## Ti3Ga (Pm-3m), (111) surface, 6.9 Å film
SG4 results
γ_surf: 2.20 J/m²

## Ca₃Ga₄Al₂ (C2/m)
hybrid DFT (HSE06) results
remark: doubtful: it includes the strain energy of another functional's geometry
enthalpy of formation: -0.45 eV atom⁻¹

## Sb₂SeTe₂, neutral Te antisite on the Sb site (next to 2 Se and 4 Te) in a sheet, 20-atom cell
DFT (PBEsol) results
remark: doubtful
theoretical largest gap near E_F: 0.259 eV

## LaCoNiP₂ (I-4m2)
DFT (PBEsol) results
bulk modulus B_0: 116 GPa

## AZTS (I-42m), Ag-site Pb, 1 in 8
DFT (PBEsol) results
substitution energy E_sub: 0.58 eV

## MgZn₂WO₆ (R3), Zn-site In (3-fold site), 1 in 8
DD-r2SCANH results
theoretical largest gap near E_F: 3.541 eV
net spin magnetic moment per cell: 1 μ_B
maximum local spin moment: 0.180 μ_B

## 1:2 ordered perovskite barium cobalt tantalate, Ta-site W, 1 in 4
DFT (PBEsol) results
near-Fermi-level density of states (DOS, window half-width ≈ 0.4 eV): 0.200 states/eV per atom
spin polarisation of the electronic states near the Fermi level: -94.42 %
net spin magnetic moment per cell: 5 μ_B
maximum local spin moment: 2.424 μ_B

## In₇As₂Sb₅ (P1)
r2SCAN+rVV10 results
theoretical gap between the highest occupied and lowest unoccupied levels: 0.000 eV

## potassium hexabromoosmate(IV) (I4/m), Os-site Fe, 1 in 4
DFT (PBEsol) results
near-Fermi-level density of states (DOS, window half-width ≈ 0.4 eV): 0.426 states/eV per atom
spin polarisation of the electronic states near the Fermi level: -60.04 %
net spin magnetic moment per cell: 11.99 μ_B
maximum local spin moment: 3.813 μ_B

## Pd5Sn2 (C2/c), Bi substituting for Sn, 1 in 8
rev-vdW-DF2 results
near-Fermi-level density of states (DOS, window half-width ≈ 0.4 eV): 0.414 states/eV per atom

## LaY₂In₉ (P4/mmm), Y-site Sc, 1 in 4
DFT (r2SCAN) results
substitution energy E_sub: 0.60 eV

## ZrPtSi (P6₃mc), neutral Pt vacancy, 36-atom cell, from the pure elements
DFT (PBEsol) results
defect formation energy: 2.62 eV

## Rh₄PdAl₅ (P4/mmm)
SevenNet-0 (machine-learned potential) results
enthalpy of formation: -1.07 eV atom⁻¹

## ZrNb₂C₃ (Immm), (010) surface, 4.5 Å film
v2-sregTM results
near-Fermi-level density of states (DOS, window half-width ≈ 0.2 eV): 0.411 states/eV per atom

## AgZnGaTe₃ (Cm)
HSE12 results
theoretical energy gap: 1.18 eV

## GaAl₂P₂As (I-4m2)
GFN1-xTB (tight binding) results
stiffness matrix element C44: 44.87 GPa
isotropic Poisson ratio (VRH): 0.283
empirical Vickers hardness estimate: 5.239 GPa

## Co₄PdNi (Amm2), (010) surface, 6.4 Å film
DFT (PBEsol) results
net spin moment: 1.37 μB per atom

## tantalum monoarsenide (I4₁md)
rSCAN results
theoretical gap between the highest occupied and lowest unoccupied levels: 0.000 eV

## Sc3Rh2In3 (P-62m), Ru substituting for Rh, 1 in 6
MS-PBEl results
near-Fermi-level density of states (DOS, window half-width ≈ 0.4 eV): 0.619 states/eV per atom

## Y3Te2Se (I4/mmm), (001) surface, 9.1 Å film
hybrid DFT (HSE06) results
remark: doubtful: it includes the strain energy of another functional's geometry
γ_surf: 0.20 J/m²

## Ca₂RhN₂ (I4/mmm), (001) surface, 12.2 Å film
DFT (r2SCAN) results
near-Fermi-level density of states (DOS, window half-width ≈ 0.2 eV): 0.723 states/eV per atom

## Cs₂KIrH₆ (Fm-3m), (110) surface, 6.2 Å film
MGGAC results
valence band maximum below the vacuum level: 3.16 eV

## VPt₉Pd₂ (P4/mmm), vanadium-site Cr, 1 in 4
OFR2 results
remark: doubtful: it includes the strain energy of another functional's geometry
substitution energy E_sub: 0.79 eV

## Ca₂CoNi₃P₄ (P-4m2), neutral Co vacancy, 40-atom cell
PBEsol+DMFT results
largest long-lived d-shell local moment in the paramagnetic state: 0.446 μ_B
largest instantaneous d-shell moment m_inst: 1.460 μ_B